DFT results

An O atom (of a hydroxyl; neighbours Zn at 2.06 Å (which has 4 O), Zn at 2.07 Å (4 O), Zn at 2.09 Å (4 O); H at 0.970 Å; 0.97 Å from the defect) at interstitial H (charge +1; as a hydroxyl; nearest metals Zn at 2.4 Å, Zn at 2.5 Å, Zn at 2.5 Å, Zn at 2.6 Å and Zn at 2.7 Å) in indium zinc oxide (amorphous, 1 In per 5 Zn) (1 eV broadening, energy scale calibrated to ZnO's measured peak) was studied in r2SCAN with half a core hole (remark: such values missed their lab check; a learned potential made the glass; includes a lasting rearrangement of the glass), where its photon energy at which the O K-edge absorption cross section first reaches 0.25 Mb equals 533.71 eV, its center of mass of the O K-edge XAS spectrum between 528 and 548 eV equals 539.89 eV, its X-ray absorption peak energy Ep (O K edge, 1st of 2 peaks) equals 538.5 eV and its absorption peak position E_peak at the O K edge (peak 2 of 2) equals 542.7 eV.
An O atom (neighbours Ga at 1.86 Å (which has 4 O), Ga at 1.88 Å (5 O), Zn at 1.96 Å (4 O)) in gallium zinc oxide (amorphous, 1 Ga per 2 Zn) (defect-free, quenched sample 5, 1 eV broadening, energy scale calibrated to ZnO's measured peak) was studied in r2SCAN with a full core hole (remark: such values missed their lab check; a learned potential made the glass), where its photon energy at which the O K-edge absorption cross section first reaches 0.25 Mb equals 532.52 eV, its center of mass of the O K-edge XAS spectrum between 528 and 548 eV equals 538.94 eV, its X-ray absorption peak energy Ep (O K edge, 1st of 3 peaks) equals 534.7 eV, its absorption peak position E_peak at the O K edge (peak 2 of 3) equals 536.7 eV and its energy position of peak 3 of 3 in the O K-edge absorption spectrum equals 541.4 eV.
An O atom (neighbours Ga at 1.89 Å (which has 4 O), Ga at 1.91 Å (4 O), Zn at 2.11 Å (4 O), Zn at 2.20 Å (4 O)) in gallium zinc oxide (amorphous, 2 Ga per 1 Zn) (defect-free, quenched sample 2, 1 eV broadening, energy scale calibrated to ZnO's measured peak) was studied in r2SCAN with a full core hole (remark: such values missed their lab check; a learned potential made the glass), where its photon energy at which the O K-edge absorption cross section first reaches 0.25 Mb equals 532.87 eV, its center of mass of the O K-edge XAS spectrum between 528 and 548 eV equals 538.37 eV, its X-ray absorption peak energy Ep (O K edge, 1st of 2 peaks) equals 534.5 eV and its absorption peak position E_peak at the O K edge (peak 2 of 2) equals 538.4 eV.
Within r2SCAN with half a core hole, the mean spectrum of 8 random O atoms in indium zinc oxide (amorphous, 2 In per 1 Zn) (defect-free, quenched sample 5, 1 eV broadening, energy scale calibrated to ZnO's measured peak) (remark: such values missed their lab check; a learned potential made the glass) is found to have a photon energy at which the O K-edge absorption cross section first reaches 0.25 Mb of 531.20 eV, a center of mass of the O K-edge XAS spectrum between 528 and 548 eV of 538.33 eV, a X-ray absorption peak energy Ep (O K edge, 1st of 2 peaks) of 533.7 eV and an absorption peak position E_peak at the O K edge (peak 2 of 2) of 536.3 eV.
An O atom (neighbours Ga at 1.98 Å (which has 5 O), In at 2.08 Å (5 O), In at 2.24 Å (6 O), Zn at 2.30 Å (5 O)) in low-density amorphous InGaZnO4 (5.53 g/cm³) (defect-free, quenched sample 7, 1 eV broadening, energy scale calibrated to ZnO's measured peak) was studied in r2SCAN with half a core hole (remark: such values missed their lab check; a learned potential made the glass), where its photon energy at which the O K-edge absorption cross section first reaches 0.25 Mb equals 531.65 eV, its center of mass of the O K-edge XAS spectrum between 528 and 548 eV equals 538.33 eV and its O K-edge XAS peak position (only peak) equals 534.6 eV.
Within r2SCAN with half a core hole, an O atom (neighbours Ga at 1.84 Å (which has 5 O), Ga at 1.86 Å (5 O), Zn at 1.94 Å (5 O)) in amorphous phase of In-Ga-Zn-O with 2:3:1 cation stoichiometry (defect-free, quenched sample 1, 1 eV broadening, energy scale calibrated to ZnO's measured peak) (remark: such values missed their lab check; a learned potential made the glass) is found to have a photon energy at which the O K-edge absorption cross section first reaches 0.25 Mb of 532.74 eV, a center of mass of the O K-edge XAS spectrum between 528 and 548 eV of 539.39 eV, a X-ray absorption peak energy Ep (O K edge, 1st of 3 peaks) of 535.1 eV, an absorption peak position E_peak at the O K edge (peak 2 of 3) of 540.8 eV and an energy position of peak 3 of 3 in the O K-edge absorption spectrum of 543.5 eV.
An O atom (neighbours Ga at 1.84 Å (which has 4 O), Ga at 1.84 Å (4 O), Zn at 2.06 Å (4 O); 2.35 Å from the defect) at an O vacancy (charge +2; the missing O was bonded to 3 Ga and 1 Zn; nearest metals Zn at 2.3 Å, Ga at 2.4 Å, Ga at 2.5 Å, Ga at 2.6 Å and Ga at 3.2 Å) in gallium zinc oxide (amorphous, 5 Ga per 1 Zn) (1 eV broadening, energy scale calibrated to ZnO's measured peak) was studied in LAK with a full core hole on r2SCAN geometries (remark: such values missed their lab check; a learned potential made the glass; includes a lasting rearrangement of the glass), where its photon energy at which the O K-edge absorption cross section first reaches 0.25 Mb equals 532.50 eV, its center of mass of the O K-edge XAS spectrum between 528 and 548 eV equals 538.54 eV, its X-ray absorption peak energy Ep (O K edge, 1st of 3 peaks) equals 534.2 eV, its absorption peak position E_peak at the O K edge (peak 2 of 3) equals 537.6 eV and its energy position of peak 3 of 3 in the O K-edge absorption spectrum equals 543.2 eV.
Within r2SCAN with half a core hole, an O atom (neighbours Ga at 1.80 Å (which has 4 O), Zn at 1.91 Å (4 O), Zn at 1.92 Å (4 O)) in amorphous phase of In-Ga-Zn-O with 1:3:6 cation stoichiometry (defect-free, quenched sample 6, 1 eV broadening, energy scale calibrated to ZnO's measured peak) (remark: such values missed their lab check; a learned potential made the glass) is found to have a photon energy at which the O K-edge absorption cross section first reaches 0.25 Mb of 532.36 eV, a center of mass of the O K-edge XAS spectrum between 528 and 548 eV of 539.06 eV, a X-ray absorption peak energy Ep (O K edge, 1st of 4 peaks) of 534.7 eV, an absorption peak position E_peak at the O K edge (peak 2 of 4) of 536.7 eV, an energy position of peak 3 of 4 in the O K-edge absorption spectrum of 539.7 eV and an E_peak (O K-edge XAS, peak 4 of 4) of 547.0 eV.
An O atom (neighbours Zn at 1.92 Å (which has 4 O), Zn at 2.03 Å (4 O), In at 2.05 Å (4 O)) in amorphous In-Ga-Zn oxide (In:Ga:Zn = 1:3:2) (defect-free, quenched sample 7, 1 eV broadening, energy scale calibrated to ZnO's measured peak) was studied in r2SCAN with a full core hole (remark: such values missed their lab check; a learned potential made the glass), where its photon energy at which the O K-edge absorption cross section first reaches 0.25 Mb equals 531.32 eV, its center of mass of the O K-edge XAS spectrum between 528 and 548 eV equals 538.14 eV, its X-ray absorption peak energy Ep (O K edge, 1st of 3 peaks) equals 534.2 eV, its absorption peak position E_peak at the O K edge (peak 2 of 3) equals 537.8 eV and its energy position of peak 3 of 3 in the O K-edge absorption spectrum equals 544.8 eV.
Within LAK with a full core hole on r2SCAN geometries, an O atom (of a hydroxyl; neighbours Ga at 2.05 Å (which has 6 O), In at 2.26 Å (5 O), In at 2.34 Å (6 O); H at 0.991 Å; 0.99 Å from the defect) at interstitial H (charge +1; as a hydroxyl; nearest metals Ga at 2.7 Å, In at 2.7 Å, In at 2.8 Å, In at 2.9 Å and In at 3.0 Å) in amorphous phase of In-Ga-Zn-O with 4:1:1 cation stoichiometry (1 eV broadening, energy scale calibrated to ZnO's measured peak) (remark: such values missed their lab check; a learned potential made the glass; includes a lasting rearrangement of the glass) is found to have a photon energy at which the O K-edge absorption cross section first reaches 0.25 Mb of 532.94 eV, a center of mass of the O K-edge XAS spectrum between 528 and 548 eV of 539.52 eV, a X-ray absorption peak energy Ep (O K edge, 1st of 4 peaks) of 536.7 eV, an absorption peak position E_peak at the O K edge (peak 2 of 4) of 538.1 eV, an energy position of peak 3 of 4 in the O K-edge absorption spectrum of 540.2 eV and an E_peak (O K-edge XAS, peak 4 of 4) of 542.4 eV.
Within r2SCAN with half a core hole, an O atom (neighbours Ga at 1.83 Å (which has 4 O), Zn at 1.92 Å (4 O), Zn at 2.03 Å (4 O), Zn at 2.14 Å (3 O); 2.46 Å from the defect) at an O vacancy (charge 0; the missing O was bonded to 1 Ga and 2 Zn; nearest metals Zn at 1.6 Å, Zn at 1.6 Å, Ga at 2.4 Å, Zn at 2.7 Å and Zn at 2.8 Å) in amorphous Ga-Zn oxide (Ga:Zn = 1:5) (1 eV broadening, energy scale calibrated to ZnO's measured peak) (remark: such values missed their lab check; a learned potential made the glass) is found to have a photon energy at which the O K-edge absorption cross section first reaches 0.25 Mb of 532.36 eV, a center of mass of the O K-edge XAS spectrum between 528 and 548 eV of 538.97 eV and an O K-edge XAS peak position (only peak) of 536.6 eV.
Within LAK with a full core hole on r2SCAN geometries, an O atom (neighbours Ga at 1.86 Å (which has 4 O), In at 2.14 Å (6 O), In at 2.32 Å (6 O), In at 2.39 Å (6 O)) in indium gallium oxide (amorphous, 3 In per 1 Ga) (defect-free, quenched sample 7, 1 eV broadening, energy scale calibrated to ZnO's measured peak) (remark: such values missed their lab check; a learned potential made the glass) is found to have a photon energy at which the O K-edge absorption cross section first reaches 0.25 Mb of 532.23 eV, a center of mass of the O K-edge XAS spectrum between 528 and 548 eV of 538.22 eV, a X-ray absorption peak energy Ep (O K edge, 1st of 2 peaks) of 534.2 eV and an absorption peak position E_peak at the O K edge (peak 2 of 2) of 538.6 eV.
An O atom (neighbours In at 2.15 Å (which has 5 O), In at 2.17 Å (5 O), In at 2.27 Å (6 O), In at 2.38 Å (6 O); 2.65 Å from the defect) at an O vacancy (charge +2; the missing O was bonded to 4 In; nearest metals In at 2.2 Å, In at 2.4 Å, In at 2.5 Å, In at 2.8 Å and Zn at 3.3 Å) in amorphous phase of In-Ga-Zn-O with 3:1:1 cation stoichiometry (1 eV broadening, energy scale calibrated to ZnO's measured peak) was studied in r2SCAN with a full core hole (remark: such values missed their lab check; a learned potential made the glass; includes a lasting rearrangement of the glass), where its photon energy at which the O K-edge absorption cross section first reaches 0.25 Mb equals 531.47 eV, its center of mass of the O K-edge XAS spectrum between 528 and 548 eV equals 537.80 eV, its X-ray absorption peak energy Ep (O K edge, 1st of 3 peaks) equals 533.4 eV, its absorption peak position E_peak at the O K edge (peak 2 of 3) equals 536.9 eV and its energy position of peak 3 of 3 in the O K-edge absorption spectrum equals 538.6 eV.
An O atom (neighbours Ga at 1.90 Å (which has 4 O), Ga at 1.93 Å (4 O), Ga at 1.98 Å (4 O); 3.88 Å from the defect) at an O vacancy (charge +2; the missing O was bonded to 3 Ga; nearest metals Ga at 2.0 Å, Ga at 2.1 Å, Ga at 2.5 Å, In at 3.0 Å and Ga at 3.3 Å) in indium gallium oxide (amorphous, 1 In per 5 Ga) (1 eV broadening, energy scale calibrated to ZnO's measured peak) was studied in LAK with a full core hole on r2SCAN geometries (remark: such values missed their lab check; a learned potential made the glass), where its photon energy at which the O K-edge absorption cross section first reaches 0.25 Mb equals 532.90 eV, its center of mass of the O K-edge XAS spectrum between 528 and 548 eV equals 538.54 eV, its X-ray absorption peak energy Ep (O K edge, 1st of 2 peaks) equals 534.4 eV and its absorption peak position E_peak at the O K edge (peak 2 of 2) equals 538.8 eV.
Within r2SCAN with half a core hole, an O atom (neighbours Ga at 1.82 Å (which has 4 O), Ga at 1.94 Å (5 O), Ga at 1.98 Å (6 O); 2.28 Å from the defect) at an O vacancy (charge +2; the missing O was bonded to 3 Ga; nearest metals Ga at 2.1 Å, Ga at 2.1 Å, Ga at 2.2 Å, Ga at 3.1 Å and Ga at 3.1 Å) in amorphous Ga2O3 (a-Ga2O3) (1 eV broadening, energy scale calibrated to ZnO's measured peak) (remark: such values missed their lab check; a learned potential made the glass) is found to have a photon energy at which the O K-edge absorption cross section first reaches 0.25 Mb of 532.84 eV, a center of mass of the O K-edge XAS spectrum between 528 and 548 eV of 539.40 eV, a X-ray absorption peak energy Ep (O K edge, 1st of 3 peaks) of 536.0 eV, an absorption peak position E_peak at the O K edge (peak 2 of 3) of 540.2 eV and an energy position of peak 3 of 3 in the O K-edge absorption spectrum of 543.0 eV.
Within r2SCAN with a full core hole, an O atom (of a hydroxyl; neighbours Ga at 1.91 Å (which has 5 O), Ga at 2.08 Å (5 O), In at 2.52 Å (6 O); H at 0.978 Å; 0.98 Å from the defect) at interstitial H (charge +1; as a hydroxyl; nearest metals Ga at 2.4 Å, In at 2.4 Å, Ga at 2.6 Å, Ga at 2.6 Å and In at 2.8 Å) in indium gallium oxide (amorphous, 2 In per 1 Ga) (1 eV broadening, energy scale calibrated to ZnO's measured peak) (remark: such values missed their lab check; a learned potential made the glass; includes a lasting rearrangement of the glass) is found to have a photon energy at which the O K-edge absorption cross section first reaches 0.25 Mb of 534.05 eV, a center of mass of the O K-edge XAS spectrum between 528 and 548 eV of 539.46 eV, a X-ray absorption peak energy Ep (O K edge, 1st of 2 peaks) of 536.5 eV and an absorption peak position E_peak at the O K edge (peak 2 of 2) of 539.4 eV.
An O atom (neighbours Zn at 1.97 Å (which has 4 O), Zn at 2.00 Å (5 O), Ga at 2.06 Å (5 O), In at 2.25 Å (5 O)) in amorphous In-Ga-Zn oxide (In:Ga:Zn = 1:4:1) (defect-free, quenched sample 6, rearranged to a lower form, 1 eV broadening, energy scale calibrated to ZnO's measured peak) was studied in r2SCAN with a full core hole (remark: such values missed their lab check; a learned potential made the glass), where its photon energy at which the O K-edge absorption cross section first reaches 0.25 Mb equals 532.29 eV, its center of mass of the O K-edge XAS spectrum between 528 and 548 eV equals 538.43 eV, its X-ray absorption peak energy Ep (O K edge, 1st of 2 peaks) equals 534.0 eV and its absorption peak position E_peak at the O K edge (peak 2 of 2) equals 537.7 eV.
Within r2SCAN with half a core hole, an O atom (neighbours Ga at 1.99 Å (which has 5 O), In at 2.15 Å (5 O), In at 2.18 Å (6 O), In at 2.45 Å (5 O); 2.8 Å from the defect) at an O vacancy (charge +2; the missing O was bonded to 3 In; nearest metals In at 2.7 Å, In at 2.7 Å, Ga at 2.8 Å, In at 2.9 Å and In at 3.2 Å) in indium gallium oxide (amorphous, 1 In per 1 Ga) (1 eV broadening, energy scale calibrated to ZnO's measured peak) (remark: such values missed their lab check; a learned potential made the glass) is found to have a photon energy at which the O K-edge absorption cross section first reaches 0.25 Mb of 531.42 eV, a center of mass of the O K-edge XAS spectrum between 528 and 548 eV of 538.60 eV, a X-ray absorption peak energy Ep (O K edge, 1st of 3 peaks) of 534.5 eV, an absorption peak position E_peak at the O K edge (peak 2 of 3) of 538.4 eV and an energy position of peak 3 of 3 in the O K-edge absorption spectrum of 541.1 eV.
Within LAK with a full core hole on r2SCAN geometries, an O atom (neighbours In at 2.16 Å (which has 5 O), In at 2.21 Å (5 O), In at 2.32 Å (5 O), Zn at 2.48 Å (5 O); 1.65 Å from the defect) at an O vacancy (charge +2; the missing O was bonded to 3 In and 1 Zn; nearest metals In at 2.0 Å, Zn at 2.3 Å, In at 2.4 Å, In at 2.7 Å and In at 3.5 Å) in indium zinc oxide (amorphous, 1 In per 3 Zn) (1 eV broadening, energy scale calibrated to ZnO's measured peak) (remark: such values missed their lab check; a learned potential made the glass; includes a lasting rearrangement of the glass) is found to have a photon energy at which the O K-edge absorption cross section first reaches 0.25 Mb of 530.82 eV, a center of mass of the O K-edge XAS spectrum between 528 and 548 eV of 537.50 eV, a X-ray absorption peak energy Ep (O K edge, 1st of 3 peaks) of 532.2 eV, an absorption peak position E_peak at the O K edge (peak 2 of 3) of 534.3 eV and an energy position of peak 3 of 3 in the O K-edge absorption spectrum of 537.8 eV.
Within LAK with a full core hole on r2SCAN geometries, an O atom (neighbours Zn at 1.95 Å (which has 4 O), In at 2.14 Å (6 O), In at 2.15 Å (5 O), In at 2.47 Å (6 O)) in indium zinc oxide (amorphous, 5 In per 1 Zn) (defect-free, quenched sample 1, 1 eV broadening, energy scale calibrated to ZnO's measured peak) (remark: such values missed their lab check; a learned potential made the glass) is found to have a photon energy at which the O K-edge absorption cross section first reaches 0.25 Mb of 531.37 eV, a center of mass of the O K-edge XAS spectrum between 528 and 548 eV of 538.47 eV, a X-ray absorption peak energy Ep (O K edge, 1st of 3 peaks) of 533.4 eV, an absorption peak position E_peak at the O K edge (peak 2 of 3) of 540.4 eV and an energy position of peak 3 of 3 in the O K-edge absorption spectrum of 546.6 eV.
An O atom (of a hydroxyl; neighbours Ga at 1.95 Å (which has 4 O), In at 2.20 Å (5 O), In at 2.35 Å (6 O); H at 0.990 Å; 0.99 Å from the defect) at interstitial H (charge +1; as a hydroxyl; nearest metals Ga at 2.4 Å, In at 2.5 Å, In at 2.8 Å, In at 2.9 Å and In at 3.0 Å) in amorphous phase of In-Ga-Zn-O with 3:2:1 cation stoichiometry (1 eV broadening, energy scale calibrated to ZnO's measured peak) was studied in LAK with a full core hole on r2SCAN geometries (remark: such values missed their lab check; a learned potential made the glass), where its photon energy at which the O K-edge absorption cross section first reaches 0.25 Mb equals 534.03 eV, its center of mass of the O K-edge XAS spectrum between 528 and 548 eV equals 539.60 eV and its O K-edge XAS peak position (only peak) equals 537.1 eV.
An O atom (neighbours Zn at 1.96 Å (which has 5 O), Zn at 1.97 Å (4 O), In at 2.13 Å (6 O), In at 2.25 Å (6 O)) in amorphous In-Zn oxide (In:Zn = 1:2) (defect-free, quenched sample 5, 1 eV broadening, energy scale calibrated to ZnO's measured peak) was studied in r2SCAN with half a core hole (remark: such values missed their lab check; a learned potential made the glass), where its photon energy at which the O K-edge absorption cross section first reaches 0.25 Mb equals 531.71 eV, its center of mass of the O K-edge XAS spectrum between 528 and 548 eV equals 538.90 eV, its X-ray absorption peak energy Ep (O K edge, 1st of 4 peaks) equals 534.3 eV, its absorption peak position E_peak at the O K edge (peak 2 of 4) equals 537.5 eV, its energy position of peak 3 of 4 in the O K-edge absorption spectrum equals 539.1 eV and its E_peak (O K-edge XAS, peak 4 of 4) equals 541.7 eV.
An O atom (neighbours Ga at 1.90 Å (which has 4 O), Ga at 1.93 Å (4 O), Zn at 2.04 Å (4 O), In at 2.33 Å (5 O); 3.16 Å from the defect) at an O vacancy (charge 0; the missing O was bonded to 2 In and 2 Zn; nearest metals In at 1.5 Å, Zn at 1.8 Å, Zn at 2.2 Å, Ga at 3.0 Å and In at 3.1 Å) in amorphous In-Ga-Zn oxide (In:Ga:Zn = 1:1:4) (1 eV broadening, energy scale calibrated to ZnO's measured peak) was studied in r2SCAN with a full core hole (remark: such values missed their lab check; a learned potential made the glass), where its photon energy at which the O K-edge absorption cross section first reaches 0.25 Mb equals 532.68 eV, its center of mass of the O K-edge XAS spectrum between 528 and 548 eV equals 538.71 eV, its X-ray absorption peak energy Ep (O K edge, 1st of 2 peaks) equals 534.7 eV and its absorption peak position E_peak at the O K edge (peak 2 of 2) equals 539.3 eV.
Within r2SCAN with a full core hole, an O atom (neighbours Zn at 1.87 Å (which has 3 O), Zn at 1.98 Å (4 O), Zn at 2.04 Å (4 O), Zn at 2.07 Å (5 O); 2.93 Å from the defect) at an O vacancy (charge +2; the missing O was bonded to 2 Ga and 1 Zn; nearest metals Ga at 1.4 Å, Zn at 2.2 Å, Ga at 2.5 Å, Zn at 2.7 Å and Zn at 2.8 Å) in amorphous phase of In-Ga-Zn-O with 2:1:3 cation stoichiometry (1 eV broadening, energy scale calibrated to ZnO's measured peak) (remark: such values missed their lab check; a learned potential made the glass; includes a lasting rearrangement of the glass) is found to have a photon energy at which the O K-edge absorption cross section first reaches 0.25 Mb of 532.12 eV, a center of mass of the O K-edge XAS spectrum between 528 and 548 eV of 538.64 eV, a X-ray absorption peak energy Ep (O K edge, 1st of 3 peaks) of 533.6 eV, an absorption peak position E_peak at the O K edge (peak 2 of 3) of 535.9 eV and an energy position of peak 3 of 3 in the O K-edge absorption spectrum of 543.4 eV.
An O atom (neighbours Ga at 1.85 Å (which has 4 O), Ga at 1.85 Å (4 O), In at 2.31 Å (5 O); 2.44 Å from the defect) at an O vacancy (charge 0; the missing O was bonded to 2 In and 2 Ga; nearest metals In at 1.9 Å, Ga at 2.1 Å, Ga at 2.2 Å, In at 2.4 Å and Zn at 2.9 Å) in amorphous phase of In-Ga-Zn-O with 2:1:2 cation stoichiometry (1 eV broadening, energy scale calibrated to ZnO's measured peak) was studied in LAK with a full core hole on r2SCAN geometries (remark: such values missed their lab check; a learned potential made the glass; it may ionize in a larger cell), where its photon energy at which the O K-edge absorption cross section first reaches 0.25 Mb equals 531.58 eV, its center of mass of the O K-edge XAS spectrum between 528 and 548 eV equals 538.62 eV, its X-ray absorption peak energy Ep (O K edge, 1st of 3 peaks) equals 533.1 eV, its absorption peak position E_peak at the O K edge (peak 2 of 3) equals 543.3 eV and its energy position of peak 3 of 3 in the O K-edge absorption spectrum equals 546.1 eV.
Within LAK with a full core hole on r2SCAN geometries, an O atom (neighbours Zn at 1.94 Å (which has 4 O), In at 2.16 Å (6 O), In at 2.33 Å (6 O), In at 2.34 Å (5 O)) in amorphous In-Ga-Zn oxide (In:Ga:Zn = 3:1:2) (defect-free, quenched sample 7, 1 eV broadening, energy scale calibrated to ZnO's measured peak) (remark: such values missed their lab check; a learned potential made the glass) is found to have a photon energy at which the O K-edge absorption cross section first reaches 0.25 Mb of 531.57 eV, a center of mass of the O K-edge XAS spectrum between 528 and 548 eV of 538.03 eV, a X-ray absorption peak energy Ep (O K edge, 1st of 2 peaks) of 533.4 eV and an absorption peak position E_peak at the O K edge (peak 2 of 2) of 536.9 eV.
Within r2SCAN with a full core hole, the O atom (of those within 4 Å) whose 1s level changes most at an O vacancy (charge 0) in amorphous In-Ga-Zn oxide (In:Ga:Zn = 10:1:1) (remark: such values missed their lab check; a learned potential made the glass; some sites may ionize in a larger cell; some sites aren't minima in HSE06; some sites include a lasting rearrangement of the glass) is found to have a 8-site average of the K-shell photoabsorption threshold Eth of O in 4-fold In coordination (0.25 Mb crossing, 1 eV smearing, calibrated to the experimental ZnO peak position) of 531.16 eV, a centre of gravity of the oxygen K-edge absorption spectrum over 528–548 eV, with 1 eV broadening and calibration to the measured peak of ZnO, averaged across 26 sites of 538.25 eV, a lowest O K-edge XAS centroid among 26 sites (528–548 eV window, 1 eV broadening, aligned to the experimental peak of ZnO) of 537.98 eV, a highest of 26 site-resolved oxygen K-edge absorption centroids (taken from 528 to 548 eV, spectra broadened by 1 eV and calibrated to the experimental ZnO peak) of 538.84 eV, a dispersion (1 s.d.) of oxygen K-edge X-ray absorption centroids across 26 sites of 0.24 eV and a normalized first moment of the O K-edge XAS (528 to 548 eV, 1 eV broadening, aligned to the measured ZnO peak), averaged across the 4 sites with bonds to 2 In and 1 Ga of 538.48 eV.
Within LAK with a full core hole on r2SCAN geometries, an O atom (neighbours Zn at 1.94 Å (which has 4 O), Zn at 1.97 Å (5 O), In at 2.04 Å (6 O)) in amorphous phase of In-Ga-Zn-O with 2:2:1 cation stoichiometry (defect-free, quenched sample 8, 1 eV broadening, energy scale calibrated to ZnO's measured peak) (remark: such values missed their lab check; a learned potential made the glass) is found to have a photon energy at which the O K-edge absorption cross section first reaches 0.25 Mb of 531.08 eV, a center of mass of the O K-edge XAS spectrum between 528 and 548 eV of 538.63 eV, a X-ray absorption peak energy Ep (O K edge, 1st of 5 peaks) of 533.5 eV, an absorption peak position E_peak at the O K edge (peak 2 of 5) of 535.6 eV, an energy position of peak 3 of 5 in the O K-edge absorption spectrum of 537.9 eV and an E_peak (O K-edge XAS, peak 4 of 5) of 539.4 eV.
An O atom (neighbours Ga at 1.81 Å (which has 4 O), Ga at 1.85 Å (4 O), Zn at 1.98 Å (4 O)) in amorphous phase of In-Ga-Zn-O with 1:2:1 cation stoichiometry (defect-free, quenched sample 5, rearranged to a lower form, 1 eV broadening, energy scale calibrated to ZnO's measured peak) was studied in LAK with a full core hole on r2SCAN geometries (remark: such values missed their lab check; a learned potential made the glass), where its photon energy at which the O K-edge absorption cross section first reaches 0.25 Mb equals 532.39 eV, its center of mass of the O K-edge XAS spectrum between 528 and 548 eV equals 539.00 eV, its X-ray absorption peak energy Ep (O K edge, 1st of 3 peaks) equals 534.9 eV, its absorption peak position E_peak at the O K edge (peak 2 of 3) equals 537.4 eV and its energy position of peak 3 of 3 in the O K-edge absorption spectrum equals 543.6 eV.
An O atom (neighbours Ga at 1.87 Å (which has 4 O), Zn at 2.00 Å (4 O), In at 2.04 Å (4 O); 2.48 Å from the defect) at an O vacancy (charge +2; the missing O was bonded to 1 In, 1 Ga and 1 Zn; nearest metals In at 2.2 Å, Ga at 2.3 Å, Zn at 2.4 Å, Zn at 3.2 Å and Zn at 3.3 Å) in amorphous In-Ga-Zn oxide (In:Ga:Zn = 1:1:2) (1 eV broadening, energy scale calibrated to ZnO's measured peak) was studied in LAK with a full core hole on r2SCAN geometries (remark: such values missed their lab check; a learned potential made the glass), where its photon energy at which the O K-edge absorption cross section first reaches 0.25 Mb equals 530.37 eV, its center of mass of the O K-edge XAS spectrum between 528 and 548 eV equals 538.30 eV, its X-ray absorption peak energy Ep (O K edge, 1st of 3 peaks) equals 530.8 eV, its absorption peak position E_peak at the O K edge (peak 2 of 3) equals 535.3 eV and its energy position of peak 3 of 3 in the O K-edge absorption spectrum equals 546.2 eV.
Within r2SCAN with a full core hole, an O atom (neighbours Ga at 1.88 Å (which has 4 O), Ga at 2.01 Å (4 O), Zn at 2.07 Å (4 O), In at 2.24 Å (5 O); 2.52 Å from the defect) at an O vacancy (charge +2; the missing O was bonded to 2 Ga and 1 Zn; nearest metals Ga at 1.8 Å, Zn at 1.9 Å, Ga at 2.7 Å, Ga at 2.7 Å and Ga at 3.4 Å) in amorphous phase of In-Ga-Zn-O with 2:1:1 cation stoichiometry (1 eV broadening, energy scale calibrated to ZnO's measured peak) (remark: such values missed their lab check; a learned potential made the glass) is found to have a photon energy at which the O K-edge absorption cross section first reaches 0.25 Mb of 532.76 eV, a center of mass of the O K-edge XAS spectrum between 528 and 548 eV of 538.21 eV, a X-ray absorption peak energy Ep (O K edge, 1st of 2 peaks) of 535.0 eV and an absorption peak position E_peak at the O K edge (peak 2 of 2) of 537.1 eV.